Simulation summary

At the BEEF-vdW level, Al1 C1 Hf2 [C2/m] shows a computed energy band gap of 0.00 eV.
According to LDA, Be2 Mg2 Se3 Te1 [R3m] (ε_[1-100] = -1%, uniaxial) has a computed energy band gap of 0.81 eV.